Calculated properties

At the r²SCAN+U level, RbNaPuBr6 (space group P-31c) shows a formation energy relative to the convex hull of 14 meV per atom and a crystal density of 3.88 g/cm^3.
According to r²SCAN with spin–orbit coupling, Al4SnSe7 (space group Pmn21) has a valence-band spin splitting of 31 meV, a spin-splitting coefficient αVB of 0.11 eV Å and a spin-orbit-induced spin splitting in the conduction band of 5 meV.
At the r²SCAN+rVV10 level, Tl2SiSe3 (space group P-1) shows a stiffness matrix element C11 of 31.8 GPa, a stiffness matrix element C12 of 16.2 GPa, a stiffness matrix element C13 of 12.6 GPa, a stiffness matrix element C22 of 37.6 GPa, a stiffness matrix element C23 of 13.4 GPa and a stiffness matrix element C33 of 48.1 GPa.
According to r²SCAN+rVV10 shifted to the HSE06 gap, Bi2TeSeI2 (space group Pm) has a refractive index n (λ → ∞) of 3.14, an ε_inf of 9.85, a n at 589 nm of 3.88, an optical birefringence (λ → ∞) of 0.199, a birefringence value (Δn) at λ = 589 nm of 0.390 and an energy at which direct absorption first reaches 1 per micrometre of 2.11 eV.
At the r²SCAN shifted to the HSE06 gap level, NaSb(PO4)2 (space group C2/m) shows a real part of the refractive index at 589 nm with the electric field 31° off the a axis of 1.63, a nb(589 nm) of 1.64 and a refractive index (589 nm, 31° from c) of 1.70.
At the r²SCAN+rVV10 level, PbAuF5 (space group C2/c) shows an average volume of lead atoms by Bader partitioning of 22.2 Å3, an average volume of gold atoms by Bader partitioning of 16.4 Å3 and an average volume of fluorine atoms by Bader partitioning of 15.2 Å3.
According to r²SCAN+rVV10, C10H10Br4Cl2CuN2 (space group C2/c) has a Vzz at the N nucleus of 1.92 ×10²¹ V/m², an electric field gradient asymmetry η at the nitrogen nucleus of 0.76, an abs(CQ) for N of 0.947 MHz, a highest NQR transition frequency for N of 0.890 MHz, a Vzz at the Cu nucleus of -15.3 ×10²¹ V/m² and an electric field gradient asymmetry η at the copper nucleus of 0.01.
According to DFT-HSE06, Fr2RbNbF6 (space group Fm-3m) has a calculated energy gap of 2.19 eV.
According to DFT-r2SCAN, Pd3PtB (space group Immm) has a CIELAB lightness of 81, a color coordinate a* of 1, a b* value of 8 and a CIELAB chroma C* of 8.
At the DFT-r2SCAN level, V2O3(SO4)2 (space group P21/c) shows a me* along [101] of 13 m_e, an electron effective mass along the b axis of 23 m_e and a me* at 2° from [10−1] of 37 m_e.
According to DFT-HSE06, C14H14O3 (space group P-1) has a calculated energy gap of 2.84 eV.
At the DFT-r2SCAN level, Hf2PdPt (space group Pmn21) shows a Hf-5d N(EF) per eV per Hf atom of 0.78, a Pd-4d N(EF) per eV per Pd atom of 0.11 and a Pt-5d N(EF) per eV per Pt atom of 0.099.
According to DFT-r2SCAN, SrCaGe2 (space group Pmc21) has a plasma frequency of 2.20 eV, an rms Fermi velocity ⟨v_F²⟩^(1/2) of 3.93 ×10⁵ m/s, a ρ0λ product of 45.3 ×10⁻¹⁶ Ω m², a minimum plasma frequency of 1.71 eV, a maximum plasma energy ħω_p of 2.47 eV and an electrical resistivity times electron mean free path (ρ·λ) for transport along the best axis of 34.9 ×10⁻¹⁶ Ω m².
According to r²SCAN with spin–orbit coupling, SrTeO3·H2O (space group P21/c) has a valence-band spin splitting of 0.00 meV, a spin-splitting coefficient αVB of 0.00 eV Å, a spin-orbit-induced spin splitting in the conduction band of 0.00 meV and a conduction band spin splitting parameter αc of 0.00 eV Å.
According to r²SCAN+rVV10, BaAgAsS3 (space group C2/m) has an E_f of -0.95 eV atom⁻¹.
According to DFT-r2SCAN, LaScZnAl (space group F-43m) has a real part of the dielectric constant at a wavelength of 633 nm of -0.59 and an optical dielectric constant (imaginary part, 633 nm) of 25.